MnAl4 in I4/m, No. 87 | r2SCAN, with a core hole | mean Al 2p3/2 core-level binding energy from core-hole calculations 72.45 eV | maximum Al 2p3/2 BE difference between sites 0.00 eV